Computed values

* RbAg₂F₅ in #15: HSE06 calculated minimum direct band gap 2.54 eV
* CsTlCoCl₆ in #5: r2SCAN+U+rVV10 energy offset ΔE to the next same-spin valence band 0.02 eV
* ordered Ba₀.₅Ca₀.₅Te₂ in #125: r2SCAN+rVV10 electron eff. mass (ab plane) 0.35 m₀, effective mass of electrons along the crystallographic c axis 2.6 m₀
* Y₃P₂Se in #164: r2SCAN 450 nm reflectance 28 %, 550 nm reflectance 25 %, 633 nm reflectance 18 %, 650 nm reflectance 16 %
* W₂BeB in #38: r2SCAN interband ε2 at 3 eV 15, interband ε2 at 5 eV 14
* Sr₂Np₂O₇ in #11: r2SCAN volume 15.5 A^3/atom
* CuBr₂·4H₂O in #14: r2SCAN+U+rVV10 principal EFG component Vzz at the Cu site -12.9 ×10²¹ V/m², asymmetry parameter of the electric field gradient at Cu 0.25, Cu quadrupolar coupling constant CQ (absolute value) 68.5 MHz, Cu NQR frequency ν_NQR (highest line) 34.6 MHz, principal EFG component Vzz at the Br site 23.0 ×10²¹ V/m², asymmetry parameter of the electric field gradient at Br 0.57
* Ba₂CaIn₂P₄ in #12: r2SCAN+rVV10 bulk-to-shear modulus ratio 1.74, longitudinal elastic wave velocity (vl) 4.32 km s⁻¹, shear-wave speed cs 2.47 km s⁻¹, average sound speed v_avg 2.74 km s⁻¹, Debye temperature (ΘD) 273 K, amorphous limit of the lattice thermal conductivity 0.58 W/(m·K)